[r2SCAN meta-GGA] RhCu3Zn6 in P21/m: electrons per atom (filled shells, Rh 4d) = 8.8, band centre from the Fermi level (filled shells, Rh 4d) = -2.39 eV, electrons per atom (filled shells, Cu 3d) = 9.8, band centre from the Fermi level (filled shells, Cu 3d) = -3.44 eV, electrons per atom (filled shells, Zn 3d) = 10, band centre from the Fermi level (filled shells, Zn 3d) = -7.71 eV